Calculated properties

crystal	space group	system	theory	calculated band gap [eV]
VPtPdCu	F-43m	-	LDA	0.0
MgHg4S4Te	I-4m2	-	PBEsol	0.0
Co2PdSiO4	Fmm2	-	r²SCANh	0.9
AgScTe2	I-42d	-	TM	1.4
Zr2RuGe2	P4/mbm	-	MGGAC	0.0
Hg2PoTe	P4/mmm	+1% uniaxial strain along [110]	HSE12	0.0
Ba4Zr3O10	I4/mmm	pressure: 12 GPa	HSE06	4.9
YAgCuZn	F-43m	-	HSE06	0.0